Computed values

Calculations on the band of the antisymmetric deformation of CH3 bonded to C (mixed with the scissor of CH2 bonded to C and N; 3 modes per cell) at the reacting site after the step (O)2Hf(NEtMe)2* + H2O → (O)2Hf(NEtMe)(OH)* + HNEtMe (earlier: Hf(NEtMe)4 binds at O-H and loses NEtMe as HNEtMe, then the grafted group loses NEtMe as HNEtMe to another O-H) on amorphous SiO₂ with a surface OH density of 4.1 nm⁻² (1.5 nm² cell) with DFT-PBEsol (remark: not checked against measurements; one small patch, and a learned potential made the glass; the product may have lower forms; rough, from few k-points) yield an integrated IR absorption intensity per cell, summed over both in-plane polarisations of 21 km/mol.

Calculations on Ni on B's site in cubic BAs (F-43m) (charge +1, no free-carrier scattering, 1e20 defects/cm³) with PBEsol (partly with r²SCAN force constants) + T-matrix and Boltzmann transport (remark: the same calculation in r2SCAN missed its lab check on dopants that give free carriers; rough, as its electronic state depends on the k-points; the force constants are rough; sensitive to a small gap between the defect's levels) yield a relative lowering of the 300 K lattice thermal conductivity of 93 % and a 300 K thermal resistivity rise due to defects of 10 m K/kW.

Calculations on a bilayer of GaSe-type GaInS2 (S-Ga-In-S from the bottom) on GaSe in AbbA CbbC stacking (sites lettered from the bottom, anions in capitals, strained to a common lattice) with rev-vdW-DF2 (remark: not checked against measurements) yield a VB edge position relative to E_vac on the upper side of -6.164 eV and a CB edge position vs. top vacuum level of -4.961 eV.

Calculations on CH₃O(a) → CH₃(a) + O(a) on CoSi₂(110)-Co/Si with r²SCAN+rVV10//rev-vdW-DF2 (remark: not checked against measurements) yield an energy of reaction with all species adsorbed separately of -1.09 eV.